| Crystal | Symmetry | Functional | Result |
|---|---|---|---|
| trigonal PbCl2 | P-3m1 | r2SCAN+rVV10 | lowest optical phonon frequency ω_opt(Γ) 81 cm-1; maximum phonon frequency ω_max at Γ (with NAC) 208 cm-1; minimum eigenvalue of the static dielectric tensor 4.54 |
| monoclinic TiSiS4 | C2/m | r2SCAN+rVV10 | lowest optical phonon frequency ω_opt(Γ) 76 cm-1; maximum phonon frequency ω_max at Γ (with NAC) 582 cm-1 |
| trigonal Mg2PbP2 | P-3m1 | r2SCAN+rVV10 | lowest optical phonon frequency ω_opt(Γ) 61 cm-1; maximum phonon frequency ω_max at Γ (with NAC) 367 cm-1; mean infrared-active phonon frequency 73 cm-1 |
| NaBiZn2Te4 | P-3m1 | r2SCAN+rVV10 | lowest optical phonon frequency ω_opt(Γ) 15 cm-1; maximum phonon frequency ω_max at Γ (with NAC) 202 cm-1; mean infrared-active phonon frequency 22 cm-1 |
| orthorhombic RbNaTiTe3 | Cmcm | r2SCAN+rVV10 | lowest optical phonon frequency ω_opt(Γ) -20 cm-1; maximum phonon frequency ω_max at Γ (with NAC) 321 cm-1 |
| tetragonal K3Mg2Cl7 | I4/mmm | r2SCAN+rVV10 | lowest optical phonon frequency ω_opt(Γ) 47 cm-1; maximum phonon frequency ω_max at Γ (with NAC) 363 cm-1; mean infrared-active phonon frequency 87 cm-1 |
| rock-salt PbSe | Fm-3m | r2SCAN+rVV10 | lowest optical phonon frequency ω_opt(Γ) 44 cm-1; maximum phonon frequency ω_max at Γ (with NAC) 148 cm-1 |
| monoclinic PbC4O4 | C2/m | r2SCAN+rVV10 | lowest optical phonon frequency ω_opt(Γ) -103 cm-1; maximum phonon frequency ω_max at Γ (with NAC) 1796 cm-1 |
| rhombohedral BiSbTe3 | R3m | r2SCAN+rVV10 | lowest optical phonon frequency ω_opt(Γ) 42 cm-1; maximum phonon frequency ω_max at Γ (with NAC) 166 cm-1; mean infrared-active phonon frequency 65 cm-1 |
| cubic AgAl | P213 | DFT (r2SCAN) | lowest optical phonon frequency ω_opt(Γ) 56 cm-1; highest Γ-point phonon frequency without LO–TO splitting 280 cm-1 |
| monoclinic InTeCl | C2/m | r2SCAN+rVV10 | lowest optical phonon frequency ω_opt(Γ) 40 cm-1; maximum phonon frequency ω_max at Γ (with NAC) 311 cm-1 |
| AgBSe2 | I-42d | r2SCAN+rVV10 | lowest optical phonon frequency ω_opt(Γ) 23 cm-1; maximum phonon frequency ω_max at Γ (with NAC) 605 cm-1 |
| orthorhombic AsTe2O6F | Pmn21 | r2SCAN+D4 | lowest optical phonon frequency ω_opt(Γ) 51 cm-1; maximum phonon frequency ω_max at Γ (with NAC) 932 cm-1; minimum eigenvalue of the static dielectric tensor 9.56 |
| brannerite-type MgV2O6 | C2/m | r2SCAN+rVV10 | lowest optical phonon frequency ω_opt(Γ) 173 cm-1; maximum phonon frequency ω_max at Γ (with NAC) 1002 cm-1; mean infrared-active phonon frequency 279 cm-1 |
| cubic Tl2HfCl6 | Fm-3m | r2SCAN+rVV10 | lowest optical phonon frequency ω_opt(Γ) -26 cm-1; maximum phonon frequency ω_max at Γ (with NAC) 346 cm-1 |
| monoclinic MgP2O6 | C2/c | r2SCAN+rVV10 | lowest optical phonon frequency ω_opt(Γ) 86 cm-1; maximum phonon frequency ω_max at Γ (with NAC) 1383 cm-1 |
| rhombohedral TlLuSe2 | R-3m | r2SCAN+rVV10 | lowest optical phonon frequency ω_opt(Γ) 43 cm-1; highest phonon frequency 201 cm-1 |
| orthorhombic Cs2SiSb2 | Ibam | r2SCAN+rVV10 | lowest optical phonon frequency ω_opt(Γ) 38 cm-1; maximum phonon frequency ω_max at Γ (with NAC) 362 cm-1 |
| rhombohedral Bi2Se3 | - | r2SCAN+D4 | lowest optical phonon frequency ω_opt(Γ) 39 cm-1; maximum phonon frequency ω_max at Γ (with NAC) 183 cm-1 |
| hexagonal Ba2CaCl6 | P-62m | r2SCAN+rVV10 | lowest optical phonon frequency ω_opt(Γ) 69 cm-1; maximum phonon frequency ω_max at Γ (with NAC) 249 cm-1; mean infrared-active phonon frequency 117 cm-1 |
| Tl4IBr3 | Im-3m | r2SCAN+rVV10 | lowest optical phonon frequency ω_opt(Γ) -6 cm-1; maximum phonon frequency ω_max at Γ (with NAC) 107 cm-1 |
| tetragonal AgGaI4 | I-4 | r2SCAN+rVV10 | lowest optical phonon frequency ω_opt(Γ) 32 cm-1; maximum phonon frequency ω_max at Γ (with NAC) 229 cm-1; mean infrared-active phonon frequency 56 cm-1 |
| Rb2AuICl6 | Cmmm | r2SCAN+rVV10 | lowest optical phonon frequency ω_opt(Γ) 10 cm-1; maximum phonon frequency ω_max at Γ (with NAC) 369 cm-1 |
| K2GeF6 | P-3m1 | r2SCAN+rVV10 | lowest optical phonon frequency ω_opt(Γ) 93 cm-1; maximum phonon frequency ω_max at Γ (with NAC) 652 cm-1 |
| YBi2Se4Cl | C2/m | r2SCAN+rVV10 | lowest optical phonon frequency ω_opt(Γ) 22 cm-1; maximum phonon frequency ω_max at Γ (with NAC) 233 cm-1; mean infrared-active phonon frequency 25 cm-1 |
| triclinic KNaBe2F6 | P1 | r2SCAN+rVV10 | lowest optical phonon frequency ω_opt(Γ) 50 cm-1; maximum phonon frequency ω_max at Γ (with NAC) 1027 cm-1 |
| monoclinic KI2O5F | Pc | r2SCAN+rVV10 | lowest optical phonon frequency ω_opt(Γ) 44 cm-1; maximum phonon frequency ω_max at Γ (with NAC) 876 cm-1; mean infrared-active phonon frequency 109 cm-1 |
| rhombohedral Na4HgSb2 | R-3m | r2SCAN+rVV10 | lowest optical phonon frequency ω_opt(Γ) 9 cm-1; maximum phonon frequency ω_max at Γ (with NAC) 207 cm-1 |
| monoclinic PbICl | C2/m | r2SCAN+rVV10 | lowest optical phonon frequency ω_opt(Γ) 28 cm-1; maximum phonon frequency ω_max at Γ (with NAC) 214 cm-1; minimum eigenvalue of the static dielectric tensor 18.66 |
| Cs2PbCl2F2 | I4/mmm | r2SCAN+rVV10 | lowest optical phonon frequency ω_opt(Γ) 28 cm-1; maximum phonon frequency ω_max at Γ (with NAC) 274 cm-1; mean infrared-active phonon frequency 37 cm-1 |
| Cs2TiS3 | Cmcm | r2SCAN+rVV10 | lowest optical phonon frequency ω_opt(Γ) 43 cm-1; maximum phonon frequency ω_max at Γ (with NAC) 477 cm-1 |
| orthorhombic Li2Si2O5 | Ccc2 | r2SCAN+rVV10 | lowest optical phonon frequency ω_opt(Γ) 129 cm-1; maximum phonon frequency ω_max at Γ (with NAC) 1269 cm-1 |